formula, space group, theory, remark, result
trigonal PbBiTe4, "P-3m1, trigonal", r2SCAN+rVV10, the crystal is unstable, exothermicity of the O2 uptake reaction 3.87 eV per molecule
(NH4)2S4, P21212, r2SCAN+rVV10, -, magnetic moment 0.0 μ_B/atom
KH2SCl, Pmma, derived from G0W0 with the Bethe-Salpeter equation (from r2SCAN), -, calculated absolute difference between the optical band gap and 3.9 eV 1.82 eV
trigonal NaMnIO6, "P312, trigonal", r2SCAN+U, the magnetic order is undecided, largest site-resolved magnetic moment 2.62 μB; net magnetization 0.31 T; energy gain of the FM state over the most stable alternative spin configuration 0.0 meV per magnetic atom
hexagonal Mn3Fe3BP2, "P-62m, hexagonal", r2SCAN meta-GGA, -, mass density 6.87 g/cm^3; energy of cohesion 4.52 eV/atom; density of states at the Fermi level 0.288 per eV per atom
trigonal Mn2PI, "P-3m1, trigonal", r2SCAN meta-GGA, -, largest site-resolved magnetic moment 4.31 μB; net magnetization 0.00 T; energy gain of the FM state over the most stable alternative spin configuration -331 meV per magnetic atom
cubic LiMgCuSi, "F-43m, cubic", DFT (PBE), -, mass density 3.54 g/cm^3; energy of cohesion 2.93 eV/atom; density of states at the Fermi level 0.11 per eV per atom
hexagonal ScTa2N3, "P63/mmc, hexagonal", r2SCAN meta-GGA, -, mass density 11.59 g/cm^3; E_hull (compound itself excluded from the hull) 11 meV per atom; energy of cohesion 7.40 eV/atom; density of states at the Fermi level 0.025 per eV per atom